Simulation summary

With r2SCAN+rVV10, we obtain for the reaction HexSH → C6H13S* + H* (by C-H scission; HexSH = hexanethiol) on bare Ru(0001) (1.01 nm² cell) a Bader charge of the reacting Ru atom at the transition state of 0.06 e, a Bader charge of the reacting C atom at the transition state of -0.22 e and a Bader charge of the reacting H atom at the transition state of 0.00 e.